Computed values

At the r²SCAN+rVV10 level, a single nickel adatom on ruthenium (0001) subjected to 3% in-plane biaxial compression shows an adatom–Ru bond length (shortest) at the most stable site of 2.39 Å, a perpendicular height over the clean surface's highest atom, in the most favorable site of 1.83 Å, a Bader charge in the most favourable adsorption site of 0.07 e, an abs(ms) of the adatom from Hirshfeld partitioning, lowest-energy adsorption site of 0.47 μ_B and an E(hcp) − E(fcc) of -0.136 eV.